DFT results

[r²SCAN+rVV10] clean W(110), reaction MoOF4 → MoF4* + O* at a full inhibitor layer of bis(dimethylamino)dimethylsilane (bound by SiMe2(NMe2)2 → SiC4H12N* + C2H6N*; 1.3 per nm²), less one molecule per cell,, 1.48 nm² cell: Bader partial charge on the reacting W atom in the transition-state structure = 0.36 e, Bader partial charge on the reacting Mo atom in the transition-state structure = 1.59 e, Bader partial charge on the reacting O atom in the transition-state structure = -1.12 e